DFT results

molecular N2 interstitial defect in amorphous InZnO (In/Zn = 2/1), charge state 0, molecular N2, neither N atom bonded to a metal
functional: r2SCAN
remark: a learned potential made the glass
N-N bond length: 1.094 Å
highest harmonic wavenumber of the defect's atoms, with the host held: 2383 cm-1
mean Bader charge of that N: -0.04 e

molecular N2 interstitial defect in amorphous GaZnO (Ga/Zn = 5/1), charge state 0, molecular N2, neither N atom bonded to a metal
functional: r2SCAN
remark: a learned potential made the glass
N-N bond length: 1.094 Å
highest harmonic wavenumber of the defect's atoms, with the host held: 2393 cm-1
mean Bader charge of that N: -0.03 e

an interstitial N2 molecule in amorphous In-Ga-Zn oxide (In:Ga:Zn = 2:1:1), charge 0, as an N2 molecule, with N bonded to Zn at 2.24 Å, and N bonded to no metal
functional: r2SCAN
remark: a learned potential made the glass
N-N bond length: 1.096 Å
highest harmonic wavenumber of the defect's atoms, with the host held: 2358 cm-1
mean Bader charge of that N: -0.06 e

interstitial N2 in a-InGaZnO with In:Ga:Zn = 3:1:2, charge state 0, molecular N2, neither N atom bonded to a metal
functional: r2SCAN
remark: a learned potential made the glass
N-N bond length: 1.095 Å
highest harmonic wavenumber of the defect's atoms, with the host held: 2373 cm-1
mean Bader charge of that N: -0.05 e

interstitial molecular N2 in amorphous InGaZnO4 quenched at 3 K/ps, charge state 0, molecular N2, neither N atom bonded to a metal
functional: r2SCAN
remark: a learned potential made the glass
N-N bond length: 1.094 Å
highest harmonic wavenumber of the defect's atoms, with the host held: 2388 cm-1
mean Bader charge of that N: -0.04 e

an interstitial N2 molecule in amorphous In-Ga oxide (In:Ga = 1:1), charge 0, as an N2 molecule, with N bonded to In at 2.44 Å, and N bonded to In at 2.47 Å
functional: r2SCAN
remark: a learned potential made the glass
N-N bond length: 1.095 Å
highest harmonic wavenumber of the defect's atoms, with the host held: 2360 cm-1
mean Bader charge of that N: -0.07 e

interstitial N2 in a-InGaZnO with In:Ga:Zn = 2:2:1, charge state 0, molecular N2, neither N atom bonded to a metal
functional: r2SCAN
remark: a learned potential made the glass
N-N bond length: 1.095 Å
highest harmonic wavenumber of the defect's atoms, with the host held: 2390 cm-1
mean Bader charge of that N: -0.03 e

interstitial N2 in a-InGaZnO with In:Ga:Zn = 5:1:3, charge state 0, molecular N2, neither N atom bonded to a metal
functional: r2SCAN
remark: a learned potential made the glass
N-N bond length: 1.096 Å
highest harmonic wavenumber of the defect's atoms, with the host held: 2366 cm-1
mean Bader charge of that N: -0.06 e

interstitial N2 in a-InGaZnO with In:Ga:Zn = 2:1:2, charge 0, as an N2 molecule, with N bonded to no metal, and N bonded to Zn at 2.41 Å
functional: r2SCAN
remark: a learned potential made the glass
N-N bond length: 1.097 Å
highest harmonic wavenumber of the defect's atoms, with the host held: 2353 cm-1
mean Bader charge of that N: -0.06 e